DFT results

methyl-terminated amorphous SiO2 with residual OH (2.8 Si-CH3 and 1.4 OH per nm²), a model of SiOCH, reaction Ru(tmm)(CO)3 → Ru(tmm)(CO)2* + CO (Ru(tmm)(CO)3 = tricarbonyl(trimethylenemethane)ruthenium) at a full inhibitor layer of methanesulfonic acid (bound by MeSO3H + OH* → CH3SO3* + H2O; 0.7 per nm²), 1.45 nm² supercell, gas pressure 10 Pa by transition-state theory on ωB97M-V//r²SCAN+rVV10 (remark: not checked against measurements; one patch of a glass that a learned potential made; the slab may have a lower form; with estimated vibrations) => Arrhenius Ea of the reaction from the adsorbed state at 250 °C 1.56 eV, base-10 logarithm of the unimolecular rate constant from the adsorbed state in s⁻¹ at 250 °C -1.9, log10(k_rev/s⁻¹) at 250 °C 9.5, kB T² d ln k_des/dT for the gaseous product at 250 °C 0.21 eV, lg(k_des/s⁻¹) for gaseous product desorption, T = 250 °C 12.0, log10 of the reaction probability per surface collision at 250 °C -15.5
NH2/NH-terminated amorphous Si3N4 (4.3 NH2/nm², 4.3 NH/nm²), reaction N-H* + Mo(NMe2)4 → N-Mo(NMe2)3* + HNMe2 (Mo(NMe2)4 = tetrakis(dimethylamido)molybdenum) at a full inhibitor layer of acetylacetone (enol) (bound by Hacac + NH2* → C5H7O2* + NH3; 3.4 per nm²), less one molecule per cell,, 1.16 nm² supercell, gas pressure 10 Pa by transition-state theory on r²SCAN+rVV10 (remark: not checked against measurements; its edge-sharing tetrahedra may be unusually reactive; one patch of a glass that a learned potential made; the slab has a lower form; with estimated vibrations) => Arrhenius Ea of the reaction from the adsorbed state at 250 °C 3.67 eV, log10 of the pre-exponential factor for the reaction from the adsorbed state in s⁻¹ at 250 °C 13.1, base-10 logarithm of the unimolecular rate constant from the adsorbed state in s⁻¹ at 250 °C -22.2, log10 of the reaction probability per surface collision at 250 °C -32.3